{"compound": "aqueous conversion of [In(C3H3NS)(H2O)5]³⁺ (octahedral, singlet, ligand bound by 1 ring N) to [In(C3H3NS)(H2O)6]³⁺ (pentagonal bipyramidal, singlet, ligand bound by 1 ring N)", "system": "balanced by liquid water; ligand, in any protonation state: thiazole", "method": "PBE0-D3(BJ)/SMD//B3LYP-D4 with no outer waters", "remark": "not checked against measurements", "standard Gibbs energy change at 25 °C [kJ/mol]": 22.0}
{"compound": "SiMe3Cl adsorbed on hydroxylated α-Al2O3(0001), with 15.3 bridging OH per nm²", "system": "undissociated, 0.73 molecules/nm²", "method": "rev-vdW-DF2//r²SCAN+rVV10", "remark": "not checked against measurements", "adsorption energy (negative if bound) [eV]": -0.49}
{"compound": "CCHCHCHO* + O* → CCHCCHO* + OH* on Mo(321)", "method": "harmonic transition-state theory on RPBE//rev-vdW-DF2", "log10 of the forward rate constant in s⁻¹ (200 °C, per site at unit coverages)": -3.6, "log10 of the forward rate constant in s⁻¹ (300 °C, per site at unit coverages)": -0.7, "log10 of the forward rate constant in s⁻¹ (400 °C, per site at unit coverages)": 1.4, "log10 of the backward rate constant in s⁻¹ (300 °C, per site at unit coverages)": -1.8}
{"compound": "surface reaction CH2NCH_ads → CH2NC_ads + H_ads on NiSi(111), Ni/Si termination", "method": "harmonic transition-state theory on RPBE//rev-vdW-DF2", "log10 of the forward rate constant in s⁻¹ (200 °C)": 2.3, "log10 of the forward rate constant in s⁻¹ (300 °C)": 4.3, "log10 of the forward rate constant in s⁻¹ (400 °C)": 5.7, "log10 of the backward rate constant in s⁻¹ (300 °C, per site at unit coverages)": 4.5}
{"compound": "GaSb", "space_group": "F-43m", "system": "substitutional Al on the Ga sublattice at an anti-phase boundary on (110), in the q = 0 charge state", "method": "r²SCAN (VASP)", "remark": "not checked against measurements", "segregation energy (on the site nearest the fault plane, negative if bound) [eV]": 0.143, "segregation energy (on the lowest site near the fault, negative if bound) [eV]": 0.004}
{"compound": "slab model of the orthorhombic Pca21 Hf0.5Zr0.5O2 (001) surface (free-standing, 2 cation layers)", "system": "spontaneous polarization along c, Hf/Zr/Hf/Zr plane sequence, 1 OH⁻/26 Å² added to the + face, 1 H⁺/26 Å² to the − face", "method": "r²SCAN+rVV10", "remark": "not checked against measurements; it may have no barrier to the lower form; rough, as the bare film leaves this phase; only metastable", "energy change from the bare film (per pair of charges put on the faces, taking up H2O, negative if favorable) [eV]": -0.950}
{"compound": "the reaction CHNH2* → NH2* + CH* on Ir(111) precovered with 9.7 F per nm²", "system": "1.03 nm² cell", "method": "harmonic transition-state theory on r²SCAN+rVV10//rev-vdW-DF2", "remark": "the same calculation in rev-vdW-DF2 missed its lab check on clean surfaces' barriers", "log10 of the forward rate constant in s⁻¹ (200 °C)": -1.4, "log10 of the forward rate constant in s⁻¹ (300 °C)": 1.2, "log10 of the forward rate constant in s⁻¹ (400 °C)": 3.1, "log10 of the backward rate constant in s⁻¹ (300 °C, per site at unit coverages)": 3.6}
{"compound": "amorphous In-Ga-Zn-O (In:Ga:Zn = 3:1:1)", "system": "In atom (neighbours O at 2.12, 2.14, 2.15, 2.22 and 2.34 Å; H at 1.80 Å; nearest metal Zn at 3.10 Å; 1.8 Å from the defect) at interstitial H (charge -1; as H on metal; nearest metals In at 1.8 Å, In at 2.2 Å, Ga at 2.9 Å, In at 3.0 Å and Zn at 3.7 Å)", "method": "r²SCAN ΔSCF", "remark": "not checked against measurements; a learned potential made the glass; usually not the lowest form at this charge; includes a lasting rearrangement of the glass; without the cell's charged background, about 0.2 eV higher per unit of positive charge", "core-level In 3d binding-energy shift (relative to its element's mean in the defect-free film) [eV]": -0.45}